Computed values

compound, case, theory, remark, quadrupole coupling C_Q of ⁶⁷Zn [MHz]
a-InGaZnO₄ model prepared by cooling at 3 K/ps, "Zn atom (bonded to 4 O; 2.51 Å from the defect) at interstitial H (charge -1; as a hydroxyl; nearest metals Ga at 2.4 Å, Zn at 2.5 Å, Zn at 2.6 Å, In at 2.7 Å and In at 2.8 Å)", HSE06 on r2SCAN geometries, "such values missed their lab check; a learned potential made the glass; metals trap two of the electrons, and in HSE06 such forms are almost never as stable as charge +1; includes a lasting rearrangement of the glass", 18.9